Calculated properties

Task: estimate the r2SCAN+rVV10 result for the band of the bend of OH bonded to Hf and Si (one mode per cell) at the reacting site after the step Hf-O-H* + HfCl4 → Hf-O-HfCl3* + HCl (earlier: HfCl4 binds at O-H and loses Cl as HCl, then H2O replaces the grafted group's Cl with OH, releasing HCl (three times)) on Q³ α-cristobalite SiO2(101) surface (4.9 SiOH nm⁻²) (simulation cell of 1.6 nm²) (remark: such values missed their lab check in r2SCAN+rVV10; the product may have lower forms).
Answer: ω_harm 1115 cm^-1 and harmonic frequency with H replaced by D 871 cm^-1

Q: What does r2SCAN+rVV10 give for the band of the N-H stretch of NH bonded to Hf and Si (one mode per cell) at the reacting site after the step N-H* + HfCl4 → N-HfCl3* + HCl on Si(100)-(2×1), with one NH2 and one H on each dimer, and every NH2 on the same side of the row (1.2 nm² cell) (remark: the product may have lower forms)?
A: The ω_harm is 3429 cm^-1, the anharmonic wavenumber ν̃_anh (Morse approximation) is 3262 cm^-1 and the harmonic frequency with H replaced by D is 2506 cm^-1.